* pristine (0001) facet of β-phase Si$_3$N$_4$, surface Si atom (bonded to 3 N, and to O of the adsorbate; 0.2 Å below the adsorbate-free surface's top heavy atom) beside reacted O3 (split into O (on Si) and O2 (on N and Si)), adsorbed at an areal density of 0.67/nm²: r2SCAN on r2SCAN+rVV10 geometries (remark: the surface is metastable, as it has a lower form; other products may be lower) ground-state partial charge on Si from Bader analysis 3.07 e, final-state partial charge on Si from Bader analysis, including the charge of the core hole 3.03 e
* clean Si(100)-p(2×2) with buckled dimers, surface Si atom (bonded to 3 Si, and to As of the adsorbate; 0.2 Å below the adsorbate-free surface's top heavy atom) beside reacted AsH3 (split into AsH2 (on Si) and H (on Si)), adsorbed at an areal density of 0.85/nm²: r2SCAN on r2SCAN+rVV10 geometries (remark: other products may be lower) ground-state partial charge on Si from Bader analysis 0.28 e, final-state partial charge on Si from Bader analysis, including the charge of the core hole -1.07 e
* quartz (SiO$_2$) [No. 154], F-for-O substitution next to a P-for-Si substitution, defect charge of 0: DFT-r2SCAN atoms-in-molecules (AIM) charge of one silicon atom 3.3 Å from the defect's center 3.22 e, atoms-in-molecules (AIM) charge of one oxygen atom 3.5 Å from the defect's center -1.61 e, atoms-in-molecules (AIM) charge of one oxygen atom 3.6 Å from the defect's center -1.61 e, atoms-in-molecules (AIM) charge of one oxygen atom 3.8 Å from the defect's center -1.62 e, atoms-in-molecules (AIM) charge of one oxygen atom 3.9 Å from the defect's center -1.61 e, ⟨q$_{Bader}$⟩ over 2 O atoms at 4.0 Å from the defect centre -1.62 e
* clean NiSi(010) slab (Miller indices referred to the Pnma cell with b shortest), surface Si atom (bonded to 4 Ni, and to O of the adsorbate; 0.1 Å above the adsorbate-free surface's top heavy atom) beside adsorbed atomic O, adsorbed at an areal density of 0.89/nm²: r2SCAN on r2SCAN+rVV10 geometries (remark: the thin slab distorts; the surface is metastable, as it has a lower form; a bond of the surface opens) ground-state partial charge on Si from Bader analysis 1.13 e, final-state partial charge on Si from Bader analysis, including the charge of the core hole 0.49 e
* 4H-SiC, B-for-Si substitution next to a P-for-Si substitution, 4H polytype, charge 0, on the Si site with 4 C at 1.89 to 1.90 Å and the Si site with 4 C at 1.88 to 1.89 Å: DFT-r2SCAN atoms-in-molecules (AIM) charge of one silicon atom 3.4 Å from the defect's center 2.71 e, atoms-in-molecules (AIM) charge of one silicon atom 3.8 Å from the defect's center 2.73 e, ⟨q$_{Bader}$⟩ over 2 Si atoms at 4.4 Å from the defect centre 2.72 e, atoms-in-molecules (AIM) charge of one silicon atom 4.6 Å from the defect's center 2.71 e